compound & case & method & remark & e²qQ/h of ²⁷Al [MHz] & Voronoi spin population of the atom [electrons] \\
\hline
α-Al2O3 & C_{Al}–Mg_{Al} complex, charge +3, spin 3/2, about C1 symmetry, nucleus: Al with 6 O at 1.83 to 2.02 Å, 2.02 Å from the atom with the most spin & r²SCAN on HSE06 geometries & the ground state is unsure & 6.44 & -0.015 \\
AlN & point defect Ru_{Al}, charge -1, spin 1, about C3v symmetry, nucleus: Al with 4 N at 1.86 to 1.93 Å, 3.21 Å from the atom with the most spin, mean of 3 alike & DD-PBE0 on HSE06 geometries & the ground state is unsure & 4.71 & 0.003 \\